Computed values

Task: estimate the transition-state theory on HSE06-D3(BJ)//r2SCAN+rVV10 result for the reaction SiH2Cl2(g) → SiH2Cl* + Cl* (dissociative adsorption; SiH2Cl goes to the Si rest atom and Cl to the Si adatom) at an adatom and the nearest rest atom (bare Si and bare Si) on unpassivated Si(111)-2×2 surface with silicon adatoms (1.54 nm² slab cell) (remark: r2SCAN+rVV10 missed its lab check on barriers).
Answer: log₁₀ of the first-order rate constant for reaction from the adsorbed state, in s⁻¹, at 800 °C 10.4 and log₁₀ of the first-order rate constant for reaction from the adsorbed state, in s⁻¹, at 1000 °C 10.6

Task: estimate the transition-state theory on HSE06-D3(BJ)//r2SCAN+rVV10 result for the reaction O-Ru(C5H5)(CO)2* + H2O → O-Ru(OH)(CO)2* + CpH (co-reactant's ligand exchange; following O-H* + RuCpEt(CO)2 → O-Ru(C5H5)(CO)2* + C2H6; the grafted Ru is bonded to one O of the surface) on α-cristobalite SiO2(101) surface with a single-silanol density of 4.9 nm⁻² (1.63 nm² slab cell) (remark: r2SCAN+rVV10 missed its lab check on barriers; the products lie above the transition state).
Answer: log₁₀ of the first-order rate constant for reaction from the adsorbed state, in s⁻¹, at 300 °C -2.8 and log₁₀ of the first-order rate constant for reaction from the adsorbed state, in s⁻¹, at 400 °C -0.4

Task: estimate the transition-state theory on RPBE//r2SCAN+rVV10 result for the reaction SiH2* → Si* + H2(g) (elimination from an adsorbed fragment; the group's H leaves with one of its own H atoms) bridging the two atoms of one dimer (Ge and Ge) on Si(001) 2×1 surface with the first layer replaced by Ge, without co-adsorbates (2.36 nm² slab cell) (remark: not checked against measurements; a higher saddle may lie on the way).
Answer: log10[k(400 °C)/s⁻¹] 0.9, log10[k(600 °C)/s⁻¹] 3.7, log10[k(800 °C)/s⁻¹] 5.4 and log10[k(1000 °C)/s⁻¹] 6.7